{"compound": "InSbF6", "space_group": "R-3", "method": "HSE06", "ΔHf [eV atom⁻¹]": -2.29}
{"compound": "TaWCo3Ni3", "space_group": "Amm2", "method": "LDA", "remark": "doubtful: it includes the strain energy of another functional's geometry", "ΔHf [eV atom⁻¹]": -0.28}
{"compound": "Ti2NbVSi4", "space_group": "Pmmm", "method": "SCAN", "remark": "doubtful: it includes the strain energy of another functional's geometry", "ΔHf [eV atom⁻¹]": -0.43}
{"compound": "Cs3NaO8", "space_group": "C2/m", "method": "r2SCAN", "ΔHf [eV atom⁻¹]": -0.79}
{"compound": "Fe3CoNi8", "space_group": "Cmmm", "method": "PBEsol", "ΔHf [eV atom⁻¹]": -0.07}
{"compound": "Hf3Nb3Pt2", "space_group": "Pmm2", "method": "r2SCAN+SOC", "ΔHf [eV atom⁻¹]": -0.56}
{"compound": "InAl3As2P2", "space_group": "P3m1", "method": "PET-MAD-S 1.6 (machine-learned potential)", "ΔHf [eV atom⁻¹]": -0.57}
{"compound": "InAl7As7Sb", "space_group": "Cm", "method": "PET-OMat-S (machine-learned potential)", "ΔHf [eV atom⁻¹]": -0.40}
{"compound": "C2H7N3Se2", "space_group": "P-1", "method": "r2SCAN+D3(BJ)", "ΔHf [eV atom⁻¹]": 0.01}
{"compound": "Ti5ZnGa2", "space_group": "I4/mmm", "method": "r2SCAN", "ΔHf [eV atom⁻¹]": -0.32}
{"compound": "BaIr2B2", "space_group": "I4/mmm", "method": "HSE06", "remark": "doubtful: it includes the strain energy of another functional's geometry", "ΔHf [eV atom⁻¹]": -0.61}
{"compound": "In5Ga3Sb8", "space_group": "C2/m", "method": "BEEF-vdW", "remark": "doubtful: it includes the strain energy of another functional's geometry", "ΔHf [eV atom⁻¹]": 0.08}